DFT results

Calculations on RbKAg₂ (Cmcm, No. 63) with r2SCAN+rVV10 yield a ρ_calc of 3.27 g/cm³, a ΔE vs. competing phases of 104 meV per atom, an E_coh per atom of 1.92 eV atom⁻¹ and a DOS(EF) of 0.30 per eV per atom.